[HSE06] cubic ScNi (space group Pm-3m, cubic) (remark: not checked against measurements; this method has a lower state, which isn't used): ρ₀ × λ, isotropic constant electron mean free path = 7.19 ×10⁻¹⁶ Ω m²
[HSE06] YNiAl4 (space group Cmcm), r2SCAN structure, axes a < c < b: ρ₀λ product along a (constant mean free path approximation) = 12.2 ×10⁻¹⁶ Ω m², (ρ₀λ)_b, constant mean free path = 32.4 ×10⁻¹⁶ Ω m², (ρ₀λ)_c, constant mean free path = 14.4 ×10⁻¹⁶ Ω m², product of bulk resistivity and electron mean free path ρ_0λ (constant λ, conductivity averaged over directions) = 16.5 ×10⁻¹⁶ Ω m²